crystal  symmetry  system  theory  remark  result
Sn4NaS8  F-43m  -  r2SCAN+rVV10  -  current spin polarization (I_maj − I_min)/(I_maj + I_min) 0.00 %; r.m.s. velocity on the Fermi surface 4.81 10⁵ m/s; lowest plasma frequency ω_p along any direction 2.53 eV; resistivity–mean free path product 37.1 10⁻¹⁶ Ω m²; product of bulk resistivity and mean free path along the most favourable axis 37.1 10⁻¹⁶ Ω m²; ρλ along the worst axis 37.1 10⁻¹⁶ Ω m²
Au3Lu3Sb4  I-43d  -  r2SCAN  -  formation enthalpy -0.8 eV/atom
PbSrGeO4  P212121  -  r2SCAN with independent particles and HSE06's gap  -  Abbe coefficient 26.9; polarization anisotropy of the absorption onset 0.00 eV; IPA optical dielectric constant 3.84; photovoltaic efficiency limit for an absorber thickness of 500 nm 0.0 %; linear absorption coefficient at a wavelength of 589 nm 0.00 per μm
WTiB2  Amm2  gap: HSE06, wavelength: 248, period: 100, width: 30, height: 150  an index that was given by hand  with an index that was given by hand  extinction ratio of the wire-grid polariser at a wavelength of 248 nm 30.7 dB; pass-axis transmittance of the wire grid at 248 nm 46 %; n_film(248 nm) 2.13; film extinction coefficient at 248 nm 2.35
SnRb2As2  Ibam  -  Slack's formula on r2SCAN+rVV10's elastic constants  -  lattice thermal conductivity at 300 K from the Slack model 0.301 W/m·K
LiPrGe  P4/nmm  -  Meep, on r2SCAN  -  extinction ratio of the wire-grid polariser at a wavelength of 365 nm 31.4 dB; pass-axis transmittance of the wire grid at 365 nm 65 %
antiperovskite AlSc3C(310) slab  -  -  r2SCAN  -  surface energy per unit area 1.9 J/m2
Fe3ZrSi2  P6/mmm  -  r2SCAN  -  density 6.44 g/cc; energy relative to competing phases 4 meV atom⁻¹; cohesive energy E_c 5.32 eV/atom; N(E_F) 0.44 per eV per atom
BiSb2Te4  R-3m  -  optB86b-vdW  -  formation enthalpy -0.1 eV/atom
WMn3B4  Pmm2  double counting: fixed, bands: r2scan, kelvin: 600  r2SCAN+DMFT at 600 K with a fixed double counting, paramagnetic, with an assumed rate for phonons  -  dc resistivity ρ at T = 600 K (DMFT) 105 μΩ-cm; Seebeck coefficient S of the paramagnetic phase at T = 600 K from DMFT 7 μV K⁻¹
Sb2TeS2  R3m  -  vdW-DF-cx  -  theoretical direct band gap 0.63 eV
Zn2Ir3Ac(20-21) slab  P6/mmm  -  r2SCAN  -  work function Φ 4.0 eV
Sn3Ba2O8  C2/m  -  r2SCANh  -  formation enthalpy -2.3 eV/atom
EuNd2S4  I-42d  -  r2SCAN+rVV10  -  cell volume per atom 23 Å^3/atom
Cd4ZnTe5  R3m  (11-20) surface  r2SCAN  -  surface energy per unit area 0.3 J/m2
Mg2ZnAs2  P3m1  -  r2SCAN  -  κ_L along the highest-κ direction at 300 K (r2SCAN, BTE) 2.07 W/m·K; κ_L(isotopically pure)/κ_L(natural) − 1 (r2SCAN, 300 K) 1.16 %